DFT results

- SrAs2Se4 in #1: r2SCAN+rVV10 electron effective mass m* 0.35 mₑ